First-principles data

The point defect Znᵢ⁰ in LaIr₃Zn₂ (No. 191) (36-atom cell) was studied in HSE06, where its density of states within about 0.4 eV of the Fermi level equals 0.448 states/eV per atom. The point defect V_Hf⁰ in a sheet of Hf₂ZrTiTe₈ (36-atom cell) was studied in r²SCAN+SOC, where its density of states within about 0.4 eV of the Fermi level equals 0.355 states/eV per atom. Sc₂Ni₆Ge (No. 12) was studied in PBEsol, where its density of states within about 0.4 eV of the Fermi level equals 0.710 states/eV per atom. Within HSEsol, the point defect Al_Sn in Ti₅Sn₃ (No. 193) (1 in 12) is found to have a density of states within about 0.4 eV of the Fermi level of 0.489 states/eV per atom. Si substituting for Cr (6-fold site) in C14 TiCr2 (P63/mmc) (1 in 24) was studied in HSE12s, where its density of states within about 0.4 eV of the Fermi level equals 0.513 states/eV per atom. Within SCAN+rVV10, the point defect F_O (next to 2 Ti) in Sr₃ScTi₂O₉ (No. 164) (1 in 18) is found to have a density of states within about 0.4 eV of the Fermi level of 0.283 states/eV per atom. Within LDA, Zr8C3N2 (C2/m) is found to have a density of states within about 0.4 eV of the Fermi level of 0.415 states/eV per atom. PdNi₃GeSi₃ (No. 146) was studied in PBEsol, where its density of states within about 0.4 eV of the Fermi level equals 0.402 states/eV per atom. Zr₄BN₂ (No. 63) was studied in LDA, where its density of states within about 0.4 eV of the Fermi level equals 0.452 states/eV per atom. Within r²SCAN, Mg₃Sc₃Rh₂ (No. 189) is found to have a density of states within about 0.4 eV of the Fermi level of 0.684 states/eV per atom. Within r²SCAN, Au substituting for Cu (site 2 of 2) in Ag5Cu3 (Pmm2) (1 in 12) is found to have a density of states within about 0.4 eV of the Fermi level of 0.268 states/eV per atom. Within HSE06, the point defect Y_Pd⁰ (4-fold site) in Y₂Pd₃CuGa₄ (No. 115) (30-atom cell) is found to have a density of states within about 0.4 eV of the Fermi level of 0.438 states/eV per atom. Within r²SCAN, the point defect Sn_Fe in Heusler Co₂FeSi (25% Sn) is found to have a density of states within about 0.4 eV of the Fermi level of 0.241 states/eV per atom, a spin polarisation near the Fermi level of 16.28 %, a net spin moment of the cell of 19.99 μB and a largest spin moment on one atom of 3.114 μB. Within rev-vdW-DF2, the point defect Ni_Pd⁰ (site 3 of 3) in Pd₃NiSi₄ (No. 6) (32-atom cell) is found to have a density of states within about 0.4 eV of the Fermi level of 0.306 states/eV per atom. Sb₄AsTe₇ (No. 164) was studied in PBEsol+D3(BJ), where its density of states within about 0.4 eV of the Fermi level equals 0.388 states/eV per atom. A neutral Bi-on-Sb antisite (site 1 of 2) in Sr8BiSb5 (I-4) (28-atom cell) was studied in HSE06, where its density of states within about 0.4 eV of the Fermi level equals 0.637 states/eV per atom.